Simulation summary

compound & space group & method & density of states within about 0.2 eV of the Fermi energy [states/eV per atom] & mean carrier speed at the Fermi energy [10⁵ m/s] \\
\hline
Sr₂LiSi & Amm2 & PBEsol+SOC & 0.745 & 2.647 \\